First-principles data

| formula | case | functional | remark | calculated mean energy of the majority-spin Nb d level in the gap (above the valence band edge) [eV] | calculated bottom of the majority-spin Nb d level in the gap (above the valence band edge) [eV] | calculated top of the majority-spin Nb d level in the gap (above the valence band edge) [eV] | filling of the majority-spin Nb d level in the gap [%] | share on Nb of the majority-spin Nb d level in the gap [%] |
|---|---|---|---|---|---|---|---|---|
| SnO2 (P42/mnm) with Nb on 4.17% of the Sn sites (1.1×10²¹ cm⁻³) | periodic array of neutral dopants, at the undoped r2SCAN lattice, no spin-orbit coupling | HSE06 on r2SCAN geometries | not checked against measurements | 2.94 | 2.93 | 2.94 | 100 | 76 |